Computed values

At the r2SCAN+D3(BJ) level, a 2D slab of SnSTe in P3m1 (thickness 1 layer) (remark: doubtful) shows an E_vac − E_F of 5.0 eV.
According to LDA, a (010)-oriented surface of PtNiSi2 in Pmc21 (film thickness 5.8 Å) has an E_vac − E_F of 4.8 eV.